PET-OMat-S (machine-learned potential) gives Ti₃Mo₃N₄ in P4mm, tetragonal a bulk modulus of 258 GPa. SevenNet-l3i5 (machine-learned potential) predicts that Ru₂RhCo in P2/m, monoclinic has a bulk modulus of 243 GPa.